{"compound": "amorphous InGaZnO4", "system": "O atom (bonded to 3 In and 1 Zn; 3.52 Å from the defect) at interstitial H (charge -1; as H on metal; nearest metals In at 1.8 Å, In at 2.0 Å, Ga at 3.0 Å, Ga at 3.0 Å and In at 3.1 Å)", "method": "r²SCAN", "remark": "such values missed their lab check; a learned potential made the glass; usually not the lowest form at this charge; includes a lasting rearrangement of the glass", "¹⁷O QCC (C_Q) [MHz]": 1.58, "electric-field-gradient (EFG) asymmetry η": 0.57}